* ZrN (100) surface, bare before adsorption, with 9.5 × 10¹⁴ S atoms/cm² adsorbed, 0.84 nm² supercell: r2SCAN+rVV10 (remark: a rebuilt layer, which a real surface needn't reach; the slab may be too thin) mean atoms-in-molecules (AIM) charge by Bader partitioning for added S with Zr coordination number 3 -0.99 e, average S–Zr bond length of added S bonded to 3 Zr 2.547 Å
* initially bare Au(111), after adsorbing 20.6 O per nm², 0.87 nm² cell: r2SCAN+rVV10 (remark: a rebuilt layer, which a real surface needn't reach) average Bader effective charge of introduced O bonded to 3 Au, at least one at a height exceeding 0.6 Å above that O -0.83 e, avg. O-Au bond length (added O bonded to 3 Au, ≥1 of them over 0.6 Å above it) 2.055 Å
* fluorinated anatase TiO2(101), with 5.2 terminal F and 5.2 bridging F per nm², after adsorbing 6.9 HF per nm², 1.16 nm² supercell: r2SCAN+rVV10 (remark: a rebuilt layer, which a real surface needn't reach) mean atoms-in-molecules (AIM) charge by Bader partitioning for added H with O coordination number 1 0.67 e, average H–O bond length of added H bonded to 1 O 0.981 Å
* H-terminated diamond(100)-(2×1), one H per dimer atom, after adsorption of 4.0 HF per nm², 1.01 nm² supercell: r2SCAN+rVV10 (remark: a rebuilt layer, which a real surface needn't reach) mean atoms-in-molecules (AIM) charge by Bader partitioning for added H with C coordination number 1 0.01 e, average H–C bond length of added H bonded to 1 C 1.073 Å
* Ge(111):H (one H atop each top-layer Ge atom) at an added H coverage of 1.6 per nm², 1.25 nm² supercell: r2SCAN+rVV10 (remark: a rebuilt layer, which a real surface needn't reach) mean atoms-in-molecules (AIM) charge by Bader partitioning for added H with Ge coordination number 1 -0.33 e, average H–Ge bond length of added H bonded to 1 Ge 1.545 Å